DFT results

With HSE06 on r2SCAN geometries, we obtain for a Zn atom (bonded to 5 O; 3.87 Å from the defect) at an O vacancy (charge +2; the missing O was bonded to 1 In, 1 Ga and 2 Zn; nearest metals Zn at 1.9 Å, Ga at 2.0 Å, Zn at 2.4 Å, In at 2.5 Å and Ga at 3.2 Å) in glassy InGaZnO<sub>4</sub> (remark: such values missed their lab check; a learned potential made the glass) a QCC C_Q for Zn-67 of 12.1 MHz.

With HSE06 on r2SCAN geometries, we obtain for a Zn atom (bonded to 4 O at 1.86 to 2.12 Å) in amorphous In-Ga-Zn oxide (In:Ga:Zn = 1:1:4) (defect-free, quenched sample 6) (remark: such values missed their lab check; a learned potential made the glass) a QCC C_Q for Zn-67 of -28.6 MHz.

Calculations on a Zn atom (bonded to 5 O at 1.95 to 2.46 Å) in amorphous multicomponent oxide with In, Ga and Zn cations in a mole ratio of 2:1:2 (quenched structure 7, no defects) with HSE06 on r2SCAN geometries (remark: such values missed their lab check; a learned potential made the glass) yield a QCC C_Q for Zn-67 of 22.5 MHz.

Calculations on a Zn atom (bonded to 4 O; 2.98 Å from the defect) at an O vacancy (charge +2; the missing O was bonded to 1 In and 3 Zn; nearest metals Zn at 1.9 Å, Zn at 2.3 Å, In at 2.3 Å, Zn at 2.6 Å and Zn at 2.9 Å) in amorphous In-Zn oxide (In:Zn = 1:2) with LAK on r2SCAN geometries (remark: such values missed their lab check; a learned potential made the glass) yield a QCC C_Q for Zn-67 of -18.3 MHz.

With LAK on r2SCAN geometries, we obtain for a Zn atom (with a share of the trapped electrons; neighbours O at 1.98, 2.01 and 2.09 Å; nearest metal Ga at 2.46 Å; 1.54 Å from the defect) at an O vacancy (charge 0; the missing O was bonded to 1 Ga and 2 Zn; nearest metals Ga at 1.5 Å, Zn at 1.5 Å, Zn at 1.9 Å, Ga at 3.0 Å and Zn at 3.3 Å) in non-crystalline Ga-Zn oxide of metal composition Ga:Zn = 1:2 (remark: such values missed their lab check; a learned potential made the glass) a QCC C_Q for Zn-67 of 21.0 MHz and a η (EFG) of 0.58.

Calculations on a Zn atom (bonded to 4 O at 1.93 to 2.08 Å) in amorphous In-Zn oxide (In:Zn = 1:1) (defect-free, quenched sample 6) with r2SCAN (remark: such values missed their lab check; a learned potential made the glass) yield a QCC C_Q for Zn-67 of -20.2 MHz and a η (EFG) of 0.41.

With r2SCAN, we obtain for a Zn atom (bonded to 4 O at 1.96 to 2.05 Å) in amorphous In-Ga-Zn oxide (In:Ga:Zn = 3:2:1) (defect-free, quenched sample 6) (remark: such values missed their lab check; a learned potential made the glass) a QCC C_Q for Zn-67 of 14.2 MHz and a η (EFG) of 0.24.

With r2SCAN, we obtain for a Zn atom (bonded to 4 O at 1.91 to 2.07 Å) in amorphous In-Zn oxide (In:Zn = 1:3) (defect-free, quenched sample 5) (remark: such values missed their lab check; a learned potential made the glass; the sign means little, as η is near 1) a QCC C_Q for Zn-67 of 13.0 MHz and a η (EFG) of 0.94.

Calculations on a Zn atom (bonded to 4 O; 3.49 Å from the defect) at interstitial H (charge -1; as H on metal; nearest metals Zn at 1.6 Å, In at 1.9 Å, In at 2.3 Å, Zn at 3.0 Å and Zn at 3.5 Å) in amorphous In-Ga-Zn oxide (In:Ga:Zn = 3:1:1) with r2SCAN (remark: such values missed their lab check; a learned potential made the glass; usually not the lowest form at this charge) yield a QCC C_Q for Zn-67 of -15.7 MHz and a η (EFG) of 0.73.

Calculations on a Zn atom (bonded to 4 O; 3.22 Å from the defect) at an O vacancy holding one H (charge +1; as H on metal; the missing O was bonded to 1 Ga and 2 Zn; nearest metals Zn at 1.7 Å, Zn at 1.9 Å, Ga at 2.4 Å, Zn at 2.8 Å and Zn at 2.8 Å) in non-crystalline Ga-Zn oxide of metal composition Ga:Zn = 1:5 with r2SCAN (remark: such values missed their lab check; a learned potential made the glass) yield a QCC C_Q for Zn-67 of -7.8 MHz and a η (EFG) of 0.57.

With HSE06 on r2SCAN geometries, we obtain for a Zn atom (bonded to 5 O; 3.98 Å from the defect) at an O vacancy (charge +2; the missing O was bonded to 2 In and 2 Zn; nearest metals In at 2.1 Å, Zn at 2.2 Å, In at 2.6 Å, Zn at 2.8 Å and In at 3.4 Å) in amorphous multicomponent oxide with In, Ga and Zn cations in a mole ratio of 5:1:3 (remark: such values missed their lab check; a learned potential made the glass; the sign means little, as η is near 1) a QCC C_Q for Zn-67 of 12.9 MHz.

Calculations on a Zn atom (bonded to 5 O; to 4 O without the defect; 2.84 Å from the defect) at interstitial H (charge -1; as a hydroxyl; nearest metals Ga at 2.5 Å, Zn at 2.6 Å, Zn at 2.8 Å, Zn at 2.8 Å and Ga at 3.1 Å) in non-crystalline Ga-Zn oxide of metal composition Ga:Zn = 1:1 with r2SCAN (remark: such values missed their lab check; a learned potential made the glass; metals trap two of the electrons; includes a lasting rearrangement of the glass; the sign means little, as η is near 1) yield a QCC C_Q for Zn-67 of 22.4 MHz and a η (EFG) of 0.92.

Calculations on a Zn atom (bonded to 4 O; 3.53 Å from the defect) at an O vacancy holding two H (charge 0; as two H on metals; the missing O was bonded to 2 In and 2 Zn; nearest metals Zn at 1.9 Å, In at 2.2 Å, In at 2.5 Å, Zn at 2.7 Å and Zn at 3.6 Å) in non-crystalline In-Zn oxide of metal composition In:Zn = 1:5 with r2SCAN (remark: such values missed their lab check; a learned potential made the glass) yield a QCC C_Q for Zn-67 of 12.1 MHz and a η (EFG) of 0.49.

Calculations on a Zn atom (bonded to 4 O at 1.91 to 2.17 Å) in amorphous multicomponent oxide with In, Ga and Zn cations in a mole ratio of 2:1:3 (quenched structure 5, no defects) with r2SCAN (remark: such values missed their lab check; a learned potential made the glass) yield a QCC C_Q for Zn-67 of -27.6 MHz and a η (EFG) of 0.70.

Calculations on a Zn atom (bonded to 4 O; 3.98 Å from the defect) at an O vacancy (charge 0; the missing O was bonded to 1 Ga and 3 Zn; nearest metals Ga at 1.4 Å, Zn at 1.7 Å, Zn at 1.8 Å, Zn at 2.5 Å and Zn at 3.5 Å) in amorphous multicomponent oxide with In, Ga and Zn cations in a mole ratio of 1:3:6 with HSE06 on r2SCAN geometries (remark: such values missed their lab check; a learned potential made the glass) yield a QCC C_Q for Zn-67 of 13.7 MHz.

With r2SCAN, we obtain for a Zn atom (bonded to 4 O; 2.79 Å from the defect) at interstitial H (charge -1; as H on metal; nearest metals Zn at 1.6 Å, Zn at 1.7 Å, Zn at 2.8 Å, Ga at 3.0 Å and Zn at 3.1 Å) in amorphous Ga-Zn oxide (Ga:Zn = 2:1) (remark: such values missed their lab check; a learned potential made the glass; usually not the lowest form at this charge) a QCC C_Q for Zn-67 of 19.4 MHz and a η (EFG) of 0.69.